We ran PET-OMat-S (machine-learned potential) on the (110) surface of tantalum monoarsenide (TaAs) (I41md, no. 109) (7.3 Å film) and found that its surface energy σ is 1.87 J m⁻².
When the (100) surface of FeSnAs (Pmn21) (6.0 Å film) is calculated with revPBE (remark: doubtful), the surface energy σ is 0.98 J m⁻².
When the (100) surface of HgZn2SeTe2 (Imm2) (6.4 Å film) is calculated with PET-MAD-S 1.6 (machine-learned potential), the surface energy σ is 0.32 J m⁻².
We ran MACE-MPA-0 (machine-learned potential) on the (11-20) surface of titanium(II) oxide (TiO) (P-6m2, no. 187) (4.2 Å film) and found that its surface energy σ is 1.36 J m⁻².
When the (110) surface of lead monotelluride (PbTe) (Fm-3m, no. 225) (9.0 Å film) is calculated with RPBE (remark: doubtful: it includes the strain energy of another functional's geometry), the surface energy σ is 0.16 J m⁻².
We ran LDA on the SnHfS3(010) surface (Pnma, no. 62) (7.4 Å film) (remark: doubtful: it includes the strain energy of another functional's geometry) and found that its surface energy σ is 0.74 J m⁻².
When the CoCuGeSi(010) surface (Pmc21, no. 26) (17.2 Å film) is calculated with PET-OMat-S (machine-learned potential), the surface energy σ is 1.34 J m⁻².
When the (001) surface of cadmium monoantimonide (CdSb) (Pbca, no. 61) (8.5 Å film) is calculated with MACE-MPA-0+D3(BJ) (machine-learned potential), the surface energy σ is 0.50 J m⁻².
When the fluorite cadmium difluoride(111) surface (9.3 Å film) is calculated with rVV10 (remark: doubtful: it includes the strain energy of another functional's geometry), the surface energy σ is 0.51 J m⁻².
We ran GGA-PBE on the Cu3Au-type PtNi3(111) surface (8.3 Å film) (remark: doubtful: it includes the strain energy of another functional's geometry) and found that its surface energy σ is 1.70 J m⁻².
When the (11-20) surface of Hg4ZnSe5 (R3m) (6.4 Å film) is calculated with PET-OMat-S (machine-learned potential), the surface energy σ is 0.16 J m⁻².
When the alpha-quartz silicon(IV) oxide(0001) surface (P3221, no. 154) (9.1 Å film) is calculated with r2SCAN+D3(BJ) (remark: doubtful: it includes the strain energy of another functional's geometry), the surface energy σ is 2.68 J m⁻². As measured, SiO2 (quartz, P3121) has a mean surface energy of 0.78 J/m² (powder).
We ran r²SCAN on the rutile titanium(IV) oxide(100) surface (4.6 Å film) (remark: doubtful: it includes the strain energy of another functional's geometry) and found that its surface energy σ is 0.91 J m⁻². Experimentally, TiO2 (rutile, P42/mnm) has a mean surface energy of 2.2 J/m² (anhydrous surface).
When the RhCo(10-10) surface (R-3m, no. 166) (6.0 Å film) is calculated with GGA-PBEsol, the surface energy σ is 2.64 J m⁻².
We ran GGA-PBEsol on the (110) surface of CsCl-type RuSi (Pm-3m) (8.2 Å film) and found that its surface energy σ is 1.95 J m⁻².
When the ordered Sn0.5Si0.5O2(100) surface (P-421m, no. 113) (11.3 Å film) is calculated with GGA-PBE, the surface energy σ is 0.71 J m⁻².
When the (010) surface of Cd3SSeTe (Cm) (6.6 Å film) is calculated with LDA (remark: doubtful: it includes the strain energy of another functional's geometry), the surface energy σ is 0.42 J m⁻².
When the anatase-type zirconium(IV) oxide(110) surface (I41/amd, no. 141) (7.1 Å film) is calculated with CHGNet 0.3.0 (machine-learned potential), the surface energy σ is 1.33 J m⁻². As measured, ZrO2 (monoclinic, P21/c) has a mean surface energy of 3.4 J/m² (surface enthalpy, anhydrous surface, averaged over facets, calorimetry on nanoparticles).
We ran GGA-PBE on the CoNiAl2(110) surface (P4/mmm, no. 123) (8.0 Å film) (remark: doubtful: it includes the strain energy of another functional's geometry) and found that its surface energy σ is 1.76 J m⁻².
When the (010) surface of titanium orthosilicate (TiSiO4) (Cmmm, no. 65) (9.4 Å film) is calculated with LDA, the surface energy σ is 1.51 J m⁻².
We ran MACE-MPA-0 (machine-learned potential) on the (11-20) surface of SnGe2SeTe2 (P3m1) (4.2 Å film) and found that its surface energy σ is 0.17 J m⁻².
We ran GGA-PBEsol on the Ga3ScAl2N6(10-10) surface (P31m, no. 157) (4.8 Å film) and found that its surface energy σ is 2.15 J m⁻².
When the beta-iron monoboride(001) surface (Pnma, no. 62) (4.0 Å film) is calculated with MACE-MPA-0 (machine-learned potential), the surface energy σ is 2.81 J m⁻².
We ran GGA-PBE on the W2MoN3(010) surface (Cm, no. 8) (7.2 Å film) and found that its surface energy σ is 1.83 J m⁻².